DFT results

At the r2SCAN level, Pu4Cl5F4 (I4/m) shows a net magnetic moment μ of 1.77 μB/atom. According to r²SCAN+rVV10, Cs4PtP2 (R-3m) has a net magnetic moment μ of 0.00 μB/atom. According to r2SCAN, EuCd(OH)2Cl2 (P3m1) has a net magnetic moment μ of 0.86 μB/atom. According to r²SCAN+U, BaAc2Mn2O7 (I4/mmm) has a net magnetic moment μ of 0.67 μB/atom. At the r2SCAN level, K4NpPu3O12 (C2/m) shows a net magnetic moment μ of 0.45 μB/atom. At the r2SCAN level, Ca7Ge6 (Pnma) shows a net magnetic moment μ of 0.04 μB/atom. According to r2SCAN, Co4PdGa5 (P4/mmm) has a net magnetic moment μ of 0.00 μB/atom. At the r²SCAN+rVV10 level, Cs2PuI4Cl2 (C2/m) shows a net magnetic moment μ of 0.00 μB/atom. According to r2SCAN, Ni6AlSi (P4/mmm) has a net magnetic moment μ of 0.00 μB/atom. According to r2SCAN, Fe3Ni (P4/mmm) has a net magnetic moment μ of 2.32 μB/atom. According to r²SCAN+U, KGaUCl6 (P-31c) has a net magnetic moment μ of 0.22 μB/atom. At the r²SCAN+U+rVV10 level, Li2CoI4 (I-42m) shows a net magnetic moment μ of 0.00 μB/atom. According to r2SCAN, Y8GaAl2 (C2/m) has a net magnetic moment μ of 0.08 μB/atom. At the r2SCAN level, Ba6AgSi2 (Immm) shows a net magnetic moment μ of 0.02 μB/atom. At the r2SCAN level, Eu2Ir3Ga9 (Cmcm) shows a net magnetic moment μ of 0.00 μB/atom. According to r²SCAN+rVV10, AmI4 (P-1) has a net magnetic moment μ of 1.20 μB/atom. According to r2SCAN, Sc3C2Sb (P63/mmc) has a net magnetic moment μ of 0.03 μB/atom. At the r2SCAN level, Na2AlF6 (P21/c) shows a net magnetic moment μ of 0.11 μB/atom. According to r²SCAN+U, AgBiFe2O6(O2) (P1) has a net magnetic moment μ of 0.00 μB/atom. At the r2SCAN level, Na3CoSn3S8 (R-3m) shows a net magnetic moment μ of 0.00 μB/atom. At the r2SCAN level, K2Cu2TeO6 (C2/m) shows a net magnetic moment μ of 0.00 μB/atom. At the r²SCAN+rVV10 level, Rb3BiPu3Se8 (C2/m) shows a net magnetic moment μ of 0.93 μB/atom. According to r²SCAN+rVV10, Li4Ba2TlBi3 (P-4m2) has a net magnetic moment μ of 0.07 μB/atom. At the r²SCAN+U level, Rb3Fe(PO4)2 (C2/m) shows a net magnetic moment μ of 0.00 μB/atom.